First-principles data

Within ωB97X-D3(BJ), the gas-phase silylation TS for ZrF4 + SiHCl3 → Zr(SiCl3)F3 + HF (singlet pathway, elementary step 1 of 2) is found to have a scissile Zr–F bond distance of 2.25 Å, a Mayer bond index of the Zr-F bond that the reaction cleaves of 0.33, a scissile H–Si bond distance of 1.87 Å, a Mayer bond index of the H-Si bond that the reaction cleaves of 0.43, a Zr-Si bond distance (bond that forms during the reaction) of 3.36 Å and a Zr-Si MBO (bond formed on reaction) of 0.00.

the transition state of the gas-phase ligand exchange ZrF4 + BCl3 → ZrClF3 + BCl2F (singlet path, step 1 of 2) was studied in ωB97X-D3(BJ), where its scissile Zr–F bond distance equals 1.97 Å, its Mayer bond index of the Zr-F bond that the reaction cleaves equals 0.68, its scissile B–Cl bond distance equals 1.82 Å, its Mayer bond index of the B-Cl bond that the reaction cleaves equals 1.03, its Zr-Cl bond distance (bond that forms during the reaction) equals 2.81 Å and its Zr-Cl MBO (bond formed on reaction) equals 0.29.

the gas-phase Zr(C2H5)F3···Zn(C2H5)2 adduct formed prior to ligand exchange to Zr(C2H5)2F2 and Zn(C2H5)F (spin singlet) was studied in ωB97X-D3(BJ), where its scissile Zr–F bond distance equals 1.93 Å, its Mayer bond index of the Zr-F bond that the reaction cleaves equals 0.86, its scissile Zn–C bond distance equals 1.98 Å, its Mayer bond index of the Zn-C bond that the reaction cleaves equals 0.88, its Zr-C bond distance (bond that forms during the reaction) equals 2.87 Å and its Zr-C MBO (bond formed on reaction) equals 0.14.